Calculated properties

Crystal & Space group & Functional & Result \\
\hline
monoclinic CuRh(SO$_4$)$_2$ & C2/m, #12 & r²SCAN & formation energy -1.14 eV atom⁻¹ \\
tetragonal ordered Ga$_{0.75}$Al$_{0.25}$P & I$\bar{4}$2m, #121 & r²SCAN & linear thermal expansion coefficient α$_a$ at 300 K 5.0 ppm/°C; axial thermal expansivity (1/b)(db/dT) at 300 K 5.0 ppm/°C; linear thermal expansion coefficient along the c axis at 300 K 4.6 ppm/°C \\